formula & space group & system & theory & remark & result \\
\hline
TeCrO6 & #6 & - & r2SCAN+rVV10 & doubtful & hole mass (harmonic mean over directions) 5.339 m_e \\
GaAl$_{2}$B$_{2}$N$_{5}$ & R3m, rhombohedral & - & optB88-vdW & - & hole mass (harmonic mean over directions) 0.664 m_e \\
AgTaO3 & Pm-3m & - & LDA & - & hole mass (harmonic mean over directions) 1.619 m_e \\
B$_{2}$NP & Ima2, orthorhombic & - & GFN1-xTB (tight binding) & - & hole mass (harmonic mean over directions) 0.383 m_e; shear modulus (Hill average) 170.9 GPa; Young's modulus (Hill average) 414.7 GPa; highest zone-centre vibration of the computed cell 947.6 cm⁻¹; energy relative to the R3m order -30.82 meV/atom \\
MgZnO2 & P3m1 & -3.6% biaxial strain in the (0001) plane & PBEsol & - & hole mass (harmonic mean over directions) 0.810 m_e; energy relative to the unstrained cell 25.73 meV/atom; mean in-plane stress, positive in tension -9.663 GPa \\
Pb$_{2}$Ge$_{2}$Se$_{2}$TeS & Pm, monoclinic & - & optB88-vdW & - & hole mass (harmonic mean over directions) 0.352 m_e \\
Li2MgC2O6 & R-3 & - & PBEsol & - & hole mass (harmonic mean over directions) 3.972 m_e; elastic constant C11 181.4 GPa; elastic constant C12 25.98 GPa; elastic constant C13 3.55 GPa; elastic constant C33 108.7 GPa \\
Rb$_{3}$Na$_{2}$Br$_{5}$ & I4/mmm, tetragonal & at p = 8 GPa & PBE & doubtful & hole mass (harmonic mean over directions) 1.492 m_e \\
In3Ga4AlS8 & P3m1 & - & PBE+D3(BJ) & - & hole mass (harmonic mean over directions) 0.420 m_e \\
GaSc$_{5}$N$_{6}$ & P-6m2, hexagonal & uniaxial strain ε = +1.5% along [0001] & r2SCAN & - & hole mass (harmonic mean over directions) 0.322 m_e; energy relative to the unstrained cell 2.175 meV/atom; uniaxial stress, positive in tension 3.854 GPa \\
P$_{2}$Se$_{3}$ (diphosphorus triselenide) & - & nanosheet, uniaxial strain ε$_{yy}$ = +1%, y in-plane and ⊥ shortest lattice vector & PBE & doubtful: it relaxed to a cell whose proportions differ from the given one's by over 8% & hole mass (harmonic mean over directions) 3.124 m_e; energy relative to the unstrained cell 0.427 meV/atom; uniaxial stress, positive in tension 0.254 N/m \\
TiSiC$_{2}$ & P6$_{3}$mc, hexagonal & - & PBE & doubtful & hole mass (harmonic mean over directions) 0.709 m_e \\
SrSc$_{2}$TiO$_{6}$ & R32, rhombohedral & - & PBE & doubtful & hole mass (harmonic mean over directions) 1.684 m_e \\
Mg2ScNbO6 & P4/mmm & - & PW91 & - & hole mass (harmonic mean over directions) 1.902 m_e \\
Hf3ZrO8 & Pmm2 & -0.5% uniaxial strain along [001] & PBEsol & doubtful & hole mass (harmonic mean over directions) 1.116 m_e \\
Pb$_{2}$ScTaS$_{6}$ & Pmma, orthorhombic & - & LDA & - & hole mass (harmonic mean over directions) 0.843 m_e \\
cubic strontium titanium oxide & Pm-3m, cubic & uniaxial strain ε = +1.5% along [111] & PBEsol & doubtful & hole mass (harmonic mean over directions) 1.152 m_e \\
Ag$_{2}$AlGaSe$_{4}$ & I-4, tetragonal & - & LDA & - & hole mass (harmonic mean over directions) 0.193 m_e; shear modulus (Hill average) 20.33 GPa; Young's modulus (Hill average) 55.39 GPa; elastic constant C11 87.17 GPa; elastic constant C12 59.86 GPa \\
Al$_{3}$PAsSb & P3m1, trigonal & - & PBE+D3 & - & hole mass (harmonic mean over directions) 0.246 m_e; shear modulus (Hill average) 38.12 GPa; Young's modulus (Hill average) 95.72 GPa; elastic constant C11 121.8 GPa; elastic constant C12 38.74 GPa \\
LaLuAl$_{2}$O$_{6}$ & I-42m, tetragonal & at p = 3 GPa & PBE+D3(BJ) & - & hole mass (harmonic mean over directions) 1.094 m_e \\
PbIn$_{2}$O$_{4}$ & Ama2, orthorhombic & - & MS2 & doubtful & hole mass (harmonic mean over directions) 1.894 m_e \\
Mo$_{4}$S$_{3}$Se$_{2}$Te$_{3}$ & Pm, monoclinic & biaxial ε$_{∥}$ = +1%, (001) plane & LDA & - & hole mass (harmonic mean over directions) 1.111 m_e \\
W$_{4}$S$_{3}$Se$_{5}$ & P3m1, trigonal & biaxial ε$_{∥}$ = -1%, (0001) plane & LDA & - & hole mass (harmonic mean over directions) 0.921 m_e \\
YSc$_{3}$InN$_{5}$ & Cm, monoclinic & uniaxial strain ε = +2.4% along [010] & LDA & - & hole mass (harmonic mean over directions) 0.562 m_e; energy relative to the unstrained cell 7.126 meV/atom; uniaxial stress, positive in tension 8.121 GPa \\
TiSiO$_{4}$ (titanium orthosilicate) & F-43m, cubic & - & PBE & doubtful & hole mass (harmonic mean over directions) 1.670 m_e \\
BaMgF$_{2}$I$_{2}$ & Cm, monoclinic & - & PBE & doubtful & hole mass (harmonic mean over directions) 1.105 m_e \\
W$_{2}$Se$_{3}$Te & Pmn2$_{1}$, orthorhombic & - & LDA & - & hole mass (harmonic mean over directions) 0.917 m_e \\
InGaAl2S6 (indium gallium aluminum sulfide) & R3 & - & PBE & - & hole mass (harmonic mean over directions) 0.655 m_e \\
Pb3AsPO8 & R3m & - & r2SCAN & doubtful & hole mass (harmonic mean over directions) 1.602 m_e \\
In2Ga3AlN6 & Cm & +0.75% biaxial strain in the (100) plane & BLYP & doubtful & hole mass (harmonic mean over directions) 0.376 m_e \\
H$_{2}$SeO$_{3}$ & P1, triclinic & at p = 6 GPa & r2SCAN+D3(BJ) & - & hole mass (harmonic mean over directions) 1.754 m_e \\
LaSO & Cmce, orthorhombic & uniaxial strain ε = -1.5% along [100] & PBE & doubtful & hole mass (harmonic mean over directions) 0.970 m_e \\